r²SCAN+rVV10 predicts that the (011) surface of TlSn2Br5 (space group P21/c) has a surface energy per unit area of 0.25 J/m2.
r2SCAN meta-GGA predicts that the (10-12) surface of YNbB4 (space group P6/mmm) has a surface energy per unit area of 2.47 J/m2.
r2SCAN meta-GGA predicts that orthorhombic BaTe3Th(100) (space group No. 62) has a surface energy per unit area of 0.31 J/m2.
r2SCAN meta-GGA gives trigonal GaLiPd(0001) (space group No. 156) a surface energy per unit area of 0.64 J/m2.
r2SCAN meta-GGA predicts that trigonal FK2Na5(01-14) (space group No. 164) has a surface energy per unit area of 0.18 J/m2.
r2SCAN meta-GGA predicts that kesterite Cu2S4SiZn(101) (space group No. 82) has a surface energy per unit area of 0.53 J/m2.
r2SCAN meta-GGA predicts that tetragonal H4NO3W(110) (space group No. 115) (remark: perhaps lowered by a distortion) has a surface energy per unit area of 0.67 J/m2.
r²SCAN+rVV10 gives hexagonal SnTe(21-30) (space group No. 186) a surface energy per unit area of 0.41 J/m2.
r²SCAN+rVV10 predicts that monoclinic Ga4NbO24Ta3Ti4(010) (space group No. 6) has a surface energy per unit area of 1.29 J/m2.
r2SCAN meta-GGA predicts that the (0001) surface of D019 Ti3Ga (space group P63/mmc) has a surface energy per unit area of 2.10 J/m2.
r2SCAN meta-GGA predicts that the (01-15) surface of Y2MnCo3 (space group R-3m) has a surface energy per unit area of 1.43 J/m2.
DFT (PBEsol) gives rhombohedral AsPr2S2Se3Zn4(11-20) (space group No. 160) a surface energy per unit area of 0.63 J/m2.